ZnSbSe$_2$I (C2/m); r2SCAN meta-GGA; formation energy: -0.50 eV/atom
HfFe5 (F-43m), -2% biaxial strain in the (001) plane; PBEsol+DMFT; largest lasting moment of a d shell in the paramagnet: 2.230 μB; largest instantaneous moment of a d shell: 2.594 μB
GeC (P$\bar{4}$m2), same cell size and shape as SiC; HSEsol; computed band gap: 0.00 eV
Bi$_2$Cu$_2$YTe$_2$O$_4$ (I4/mmm); rev-vdW-DF2; volume: 18.3 Å³/atom
Hg$_3$BeSe$_3$Te (Amm2); HSE06 hybrid DFT; volume: 27.5 Å³/atom
Cu$_3$Au$_4$Pt (Pmmm); PET-OMat-S (machine-learned potential); volume: 15.5 Å³/atom
AlMo$_4$Ti$_5$ (P4/mmm); v2-sregTM; density of states within about 0.2 eV of the Fermi level: 1.356 states/eV per atom
Hf5Mo4 (P-3m1); r²SCAN+SOC; formation energy: -0.02 eV/atom
CoPO (P213); MGGAC; computed band gap: 2.09 eV
NiPtCo (P3m1), ε$_{biax}$ = +3% in the (11$\bar{2}$0) plane; PET-OMat-S (machine-learned potential); energy relative to the unstrained cell: 26.35 meV/atom; mean in-plane stress, positive in tension: 10.61 GPa
Bi$_3$Tl$_4$Sb (I4/mmm); HSE06 hybrid DFT; bulk modulus: 34 GPa
L12 SnNi$_3$, uniaxial [001] strain of +2.4%, laterally clamped; MS-B86bl (remark: doubtful: the average over energy may be far from the value at the Fermi level itself, and can even change the other way); density of states within about 0.2 eV of the Fermi level: 0.684 states/eV per atom